We ran r2SCAN on Mn₃NiN antiperovskite and found that its DOS at the Fermi level is 0.56 per eV per atom. We ran r2SCAN+U on Ce₃PuO₇ (cerium plutonium oxide) (space group Cmcm) and found that its bulk resistivity times mean free path along the axis where the product is largest is 260 ×10⁻¹⁶ Ω m² and its current spin polarization is 100 %. When Y₁₂SnSi₄S₂₈ (space group P1) is calculated with r2SCAN, the density of states effective mass for electrons is 3.3 m_e, the effective conduction band density of states (300 K) is 1.5e+20 cm⁻³, the energy difference between the first and second conduction bands is 0.37 eV, the hole effective mass is 5.2 m_e, the hole DOS effective mass is 7.2 m_e and the Nv at room temperature is 4.9e+20 cm⁻³. When K₃Mg₂US₆ (potassium magnesium uranium sulfide) (space group C2/m) is calculated with r2SCAN, the average Bader charge of K is 0.80 e, the average Bader charge of Mg is 1.71 e, the average Bader charge of U is 2.22 e and the average Bader charge of S is -1.34 e. We ran r2SCAN on IrGe13Si17P (space group Pm) and found that its EFG Vzz (P) is -4.59 ×10²¹ V/m² and its ηQ(P) is 0.25. We ran r2SCAN on HfVAl (space group Amm2) and found that its average Bader charge of Hf is 1.00 e, its average Bader charge of V is -0.33 e and its average Bader charge of Al is -0.67 e. When BaSr(SeO₃)₂ (space group R3̄) is calculated with r2SCAN, the me* is 2.40 m_e. We ran r2SCAN on V₆PdAs (vanadium palladium arsenide) (space group Pm3̄) and found that its magnetic moment is 0.36 μB/atom. When Ba₃In₉Sn₂ intermetallic (space group Immm) is calculated with r2SCAN, the unscreened Drude plasma energy is 3.62 eV, the minimum unscreened plasma energy over polarizations is 3.45 eV, the lowest plasmon energy ħω_pl is 10.75 eV, the plasmonic FOM (−Re ε/Im ε) at 633 nm is 0.29, the percentage of solar radiation absorbed by an opaque slab is 33 % and the visible light transmission (VLT) through a 10 nm film is 20 %. When BiCrF₆ (bismuth chromium fluoride) (space group R3̄) is calculated with r2SCAN+U, the magnetic moment is 0.38 μB/atom. We ran r2SCAN+rVV10 on AgSO3F (space group C2/m) and found that its conduction-band mass along the layers is 0.57 m_e, its density of states effective mass for electrons is 0.55 m_e, its effective conduction band density of states (300 K) is 1e+19 cm⁻³, its energy difference between the first and second conduction bands is 2.48 eV, its hole effective mass is 4.4 m_e and its in-plane mh* is 3.1 m_e. When Ca2Au2In3Ga (space group Cm) is calculated with r2SCAN, the total DOS at the Fermi energy calculated with SOC is 0.28 per eV per atom.